{"compound": "CH3CCHCCH3 on the mixed aluminum/iridium-terminated IrAl (110) surface", "method": "optB88-vdW//rev-vdW-DF2", "remark": "the same calculation in rev-vdW-DF2 missed its lab check", "ΔE_form (ref. CH4(g) and H2(g)) [eV]": 3.85}
{"compound": "cyclo[CCHCHCHCH] adsorbed on Al/Sc-terminated Al3Sc(111)", "method": "rev-vdW-DF2", "remark": "this method missed its lab check", "ΔE_form (ref. CH4(g) and H2(g)) [eV]": 4.89}
{"compound": "F on O's site in amorphous InGaZnO4 of low density (5.53 g/cm³)", "system": "at an O site originally bonded to Zn at 1.96 Å, In at 2.05 Å, In at 2.07 Å, Fermi level at the conduction band minimum, against ½F2 and ½O2", "method": "r2SCAN meta-GGA", "remark": "a learned potential made the glass; not checked against measurements; one site in one model", "defect formation energy, q = +1 [eV]": -1.23}
{"compound": "oxygen interstitial defect in amorphous In-Ga-Zn oxide of metal composition In:Ga:Zn = 2:3:1", "system": "at a site where it rests at charge 0 as a peroxide ion, with O bonded to Ga at 2.11 Å, In at 2.20 Å, In at 2.54 Å, and O bonded to Ga at 2.16 Å, In at 2.17 Å, In at 2.48 Å, Fermi level at the conduction band minimum, against ½O2", "method": "HSE06 hybrid DFT", "remark": "a learned potential made the glass; not checked against measurements, and a related check on crystals missed; a single hole may be bound too weakly; one site in one model; includes a lasting rearrangement of the glass; a lower form of another sort isn't counted", "defect formation energy, q = -1 [eV]": 0.18}
{"compound": "Ir(C2H4)2Cp adsorbed on Ir(211) precovered with 5.5 H per nm²", "system": "1.82 nm² cell", "method": "r2SCAN+rVV10//rev-vdW-DF2", "remark": "the same calculation in rev-vdW-DF2 missed its lab check on clean surfaces", "formation energy (against Ir(C2H4)2Cp(g)) [eV]": -3.29, "ΔΔE_ads vs. clean surface (positive = weaker binding) [eV]": 0.99}
{"compound": "CH2NH2* on Al-terminated RuAl(100)", "method": "rev-vdW-DF2", "remark": "this method missed its lab check", "E_form (ref. CH4(g), NH3(g), H2(g)) [eV]": 0.15}
{"compound": "hydrogen-occupied oxygen vacancy (one H) in a-In-Ga-Zn-O, metal atomic ratio In:Ga:Zn = 1:1:2", "system": "mean over sites, EF = Ec, versus ½O2 and ½H2", "method": "HISS", "remark": "a learned potential made the glass; not checked against measurements", "defect formation energy, q = +1 [eV]": 3.83}
{"compound": "BHOH_ads on molybdenum (321)", "method": "rev-vdW-DF2", "remark": "this method missed its lab check", "E_form (ref. BH3(g), H2O(g), H2(g)) [eV]": -3.30}
{"compound": "SiC/RuSi(110) (CsCl-type, Ru/Si-terminated)", "method": "rev-vdW-DF2", "remark": "this method missed its lab check", "E_form (ref. CH4(g), SiH4(g), H2(g)) [eV]": 1.86}
{"compound": "interstitial H near the interface of HfO2/SiO2 on Si0.75Ge0.25(001) strained to Si", "system": "1.6 Å into the amorphous SiO2 from interface 1, the upper (001) face of Si0.75Ge0.25 against SiO2, bonded to 1 O at charge +1, bonded to 1 Si at charge -1, Fermi level at the VBM of Si0.75Ge0.25, against H2 molecules", "method": "HSE06 hybrid DFT", "remark": "one site in one model; not checked against measurements", "formation energy (q = -1) [eV]": 1.04}
{"compound": "Ta(HF)N/ε-TaN(10-11) (N-terminated surface)", "method": "RPBE//rev-vdW-DF2", "remark": "the same calculation in rev-vdW-DF2 missed its lab check; some starts fell apart, so it may be short-lived", "ΔEf [Ta(s), HF(g), NH3(g), H2(g) reference] [eV]": 0.50}
{"compound": "F_O defect in amorphous In2O3", "system": "site: O, original bonds: In 2.13/2.14/2.31/2.34 Å, Fermi level: CBM, reference states: ½F2 and ½O2", "method": "r2SCAN meta-GGA", "remark": "a learned potential made the glass; not checked against measurements; one site in one model", "defect formation energy, q = +1 [eV]": -1.39}
{"compound": "Cl on O's site in amorphous In-Zn oxide (In:Zn = 1:3)", "system": "at an O site originally bonded to Zn at 1.97 Å, Zn at 1.99 Å, Zn at 2.06 Å, In at 2.22 Å, Fermi level at the conduction band minimum, against ½Cl2 and ½O2", "method": "HISS", "remark": "a learned potential made the glass; not checked against measurements; one site in one model", "defect formation energy, q = +1 [eV]": 1.38, "defect formation energy, q = -1 [eV]": 3.96}
{"compound": "COH* on Si-terminated CoSi2(111)", "method": "RPBE//rev-vdW-DF2", "remark": "the same calculation in rev-vdW-DF2 missed its lab check", "E_form (ref. CH4(g), H2O(g), H2(g)) [eV]": 2.73}
{"compound": "Rh(CH3C(O)CHC(CH2)O)(C2H4)2 adsorbed on Rh(111) precovered with 15.9 Si per nm²", "system": "simulation cell of 1.57 nm² in the surface plane", "method": "r2SCAN+rVV10//rev-vdW-DF2", "remark": "the same calculation in rev-vdW-DF2 missed its lab check on clean surfaces; the slab's lower magnetic state isn't used", "ΔEf [Rh(s), CH4(g), H2O(g), H2(g) reference] [eV]": 8.41}
{"compound": "CH3N(CH)CH2CN(CH3)CH3_ads on nickel (111)", "method": "rev-vdW-DF2", "remark": "this method missed its lab check", "E_form (ref. CH4(g), NH3(g), H2(g)) [eV]": 5.78}
{"compound": "hydrogen interstitial near the heterointerface of an amorphous HfO2 film on amorphous Al2O3", "system": "distance to interface 2 = 1.9 Å, in a-Al2O3, CN(O) = 1 at q = +1, CN(Hf) = 2 at q = -1, EF - E_VBM(a-HfO2) = 0, μ referenced to H2 molecules", "method": "HISS", "remark": "one site in one model; its depth differs with its charge; not checked against measurements", "formation energy (q = -1) [eV]": 4.71}
{"compound": "CH3C(C)CH2 on the mixed aluminum/nickel-terminated NiAl (110) surface", "method": "optB88-vdW//rev-vdW-DF2", "remark": "the same calculation in rev-vdW-DF2 missed its lab check", "ΔE_form (ref. CH4(g) and H2(g)) [eV]": 4.35}
{"compound": "Ru(acac)2(CO) adsorbed on Ru(10-11)", "system": "acac: acetylacetonate", "method": "optB88-vdW//rev-vdW-DF2", "remark": "the same calculation in rev-vdW-DF2 missed its lab check; some starts fell apart, so it may be short-lived", "ΔEf [Ru(s), CH4(g), H2O(g), H2(g) reference] [eV]": 8.00}
{"compound": "V_O near the HfO2/Si(001) interface", "system": "1.0 Å into the amorphous HfO2 from interface 2, the lower (001) face of Si against HfO2, at a site bonded to 1 Hf + 1 Si, Fermi level at the VBM of Si, against O2 molecules", "method": "r2SCAN meta-GGA", "remark": "one site in one model; a lower structure may be missing; not checked against measurements", "formation energy (q = +2) [eV]": 5.75}
{"compound": "oxygen vacancy near the a-SiO2/a-InGaZnO4 interface", "system": "distance to interface 2 = 4.3 Å, in a-SiO2, Si coordination number 2, EF − E_VBM(a-InGaZnO4) = 0, μ from the O2 molecule", "method": "HISS", "remark": "one site in one model; not checked against measurements", "formation energy (q = 0) [eV]": 5.74}
{"compound": "atomic Ti adsorbed on Si-terminated C49-TiSi2(021) (axes a < c < b)", "method": "optB88-vdW//rev-vdW-DF2", "remark": "the same calculation in rev-vdW-DF2 missed its lab check", "E_f vs. bulk Ti [eV]": -0.43}
{"compound": "chlorine interstitial defect in amorphous In-Ga-Zn oxide of metal composition In:Ga:Zn = 5:1:3", "system": "at a site where it rests at charge -1 as a chloride ion, with Cl bonded to Zn at 2.25 Å, In at 2.64 Å, Zn at 2.66 Å, Fermi level at the conduction band minimum, against ½Cl2", "method": "DD-PBE0", "remark": "a learned potential made the glass; not checked against measurements; one site in one model", "defect formation energy, q = -1 [eV]": -0.12}
{"compound": "O vacancy near the SiO2/Si3N4 interface", "system": "distance to interface 2 = 5.2 Å, in a-SiO2, Si coordination number 2, EF − E_VBM(a-Si3N4) = 0, μ from the O2 molecule", "method": "HSE06 hybrid DFT", "remark": "one site in one model; not converged with the cell's size; not checked against measurements", "formation energy (q = +2) [eV]": 4.36}